{"compound": "OH-terminated SiO2(101) (α-cristobalite, single silanols, 4.9 OH nm⁻²)", "system": "etch step (*O)3Si(SH) + HF(g) → (*O)3SiF + H2S(g) (HF replacing SH), 1.63 nm² slab model", "method": "HSE06-D3(BJ)//r²SCAN+rVV10", "remark": "r2SCAN+rVV10 missed its lab check on barriers", "activation barrier (from the adsorbed state) [eV]": 1.57, "transition-state energy (relative to the separated reactants) [eV]": 1.07, "reverse barrier (from the adsorbed products) [eV]": 1.96}
{"compound": "Si(111), with one H on each top Si atom", "system": "etch step (*Si)SiHF2 + HF(g) → *SiH + SiHF3(g) (HF breaking the last Si-Si back bond), 1.15 nm² cell", "method": "rev-vdW-DF2//r²SCAN+rVV10", "remark": "r2SCAN+rVV10 missed its lab check on barriers", "activation barrier (from the adsorbed state) [eV]": 1.34, "transition-state energy (relative to the separated reactants) [eV]": 1.10, "reverse barrier (from the adsorbed products) [eV]": 2.54}